DFT results

| Crystal | Symmetry | Functional | Result |
|---|---|---|---|
| MgAlCrS₄ | Imma | r²SCAN with spin–orbit coupling | orbital moment μ_L of Cr for b-axis magnetisation -0.016 μ_B; m_orb(Cr) for M ∥ c -0.019 μ_B |
| Sc2Hf2Co3 | R-3m | r²SCAN with spin–orbit coupling | m_orb(Sc) for M ∥ c -0.013 μ_B; m_orb(Hf) for M ∥ c -0.001 μ_B; Sc orbital magnetic moment (spin quantization axis along a) -0.007 μ_B |
| Nb₂FeNi₉ | P4/mmm | r²SCAN with spin–orbit coupling | m_orb(Fe) for M ∥ c 0.072 μ_B; Fe orbital magnetic moment (spin quantization axis along a) 0.068 μ_B |
| Ca₂MnTiO₆ | I4/m | r²SCAN with spin–orbit coupling | m_orb(Mn) for M ∥ c -0.014 μ_B; Mn orbital magnetic moment (spin quantization axis along a) -0.015 μ_B |
| CrPt4CuGa2 | P4/mmm | r²SCAN with spin–orbit coupling | m_orb(Cr) for M ∥ c 0.052 μ_B; Cr orbital magnetic moment (spin quantization axis along a) 0.044 μ_B |
| MoBr₃ | P6₃/mcm | r²SCAN with spin–orbit coupling | m_orb(Mo) for M ∥ c -0.012 μ_B; Mo orbital magnetic moment (spin quantization axis along a) -0.011 μ_B |
| Mn₂NiPt₈ | C2/m | r²SCAN with spin–orbit coupling | Mn orbital magnetic moment (spin quantization axis along [0.15 0 1]) 0.041 μ_B; Ni orbital magnetic moment (spin quantization axis along [0.15 0 1]) 0.027 μ_B; orbital moment μ_L of Mn for b-axis magnetisation 0.045 μ_B; orbital moment μ_L of Ni for b-axis magnetisation 0.036 μ_B |
| Fr₂TcBr₆ | Fm3̄m | r²SCAN with spin–orbit coupling | m_orb(Tc) for M ∥ c 0.034 μ_B; m_orb(Br) for M ∥ c 0.003 μ_B; Tc orbital magnetic moment (spin quantization axis along a) 0.034 μ_B; Br orbital magnetic moment (spin quantization axis along a) 0.003 μ_B |
| Na₂Ni₂TiS₄ | C2/m | r²SCAN with spin–orbit coupling | orbital moment μ_L of Ti for b-axis magnetisation -0.003 μ_B; Ni orbital magnetic moment (spin quantization axis along [−0.10 0 1]) 0.066 μ_B; Ti orbital magnetic moment (spin quantization axis along [−0.10 0 1]) 0.002 μ_B |
| VFe2Zn | P4/mmm | r²SCAN with spin–orbit coupling | m_orb(Fe) for M ∥ c 0.055 μ_B; Fe orbital magnetic moment (spin quantization axis along a) 0.069 μ_B |
| TaMn₄Ni₁₅ | P4/mmm | r²SCAN with spin–orbit coupling | m_orb(Ta) for M ∥ c 0.005 μ_B; Ta orbital magnetic moment (spin quantization axis along a) 0.008 μ_B |
| Ca3MnO4 | Pmmm | r²SCAN with spin–orbit coupling | m_orb(Mn) for M ∥ c 0.003 μ_B; orbital moment μ_L of Mn for b-axis magnetisation 0.002 μ_B |
| BaCo₂AsP | I4mm | r²SCAN with spin–orbit coupling | Co orbital magnetic moment (spin quantization axis along a) 0.014 μ_B |
| WMn2B | Cmcm | r²SCAN with spin–orbit coupling | m_orb(W) for M ∥ c -0.021 μ_B; m_orb(Mn) for M ∥ c 0.024 μ_B; m_orb(B) for M ∥ c -0.002 μ_B; W orbital magnetic moment (spin quantization axis along a) -0.014 μ_B; Mn orbital magnetic moment (spin quantization axis along a) 0.030 μ_B; B orbital magnetic moment (spin quantization axis along a) -0.005 μ_B |
| Bi₄MnS₇ | C2/m | r²SCAN with spin–orbit coupling | Mn orbital magnetic moment (spin quantization axis along [0.24 −0.77 1]) 0.005 μ_B; Mn orbital magnetic moment (spin quantization axis along [0.54 1 0.09]) 0.008 μ_B |
| FeCo3 | Pmma | r²SCAN with spin–orbit coupling | Fe orbital magnetic moment (spin quantization axis along a) 0.052 μ_B; orbital moment μ_L of Fe for b-axis magnetisation 0.053 μ_B |